Calculated properties

With ωB97M-V/C-PCM//B3LYP-D4, we obtain for the silicon nitride wet-etch step in which water, aided by H2SO4, cleaves the Si-N bond of the model cluster SiF3-NHSiH3 in aqueous solution (3 additional explicit water molecules, 1 M preassociated etchant, associative pathway) (remark: this method missed its lab check; the change with temperature is unreliable; rough, as its top isn't a saddle; ωB97M-V's Si-N barriers are far below those from measured etch rates) a log10 k (Eyring, per bond, k in s⁻¹, 80 °C, 1 M preassociated etchant) of 4.4 and a log10 k (Eyring, per bond, k in s⁻¹, 160 °C, 1 M preassociated etchant) of 4.3.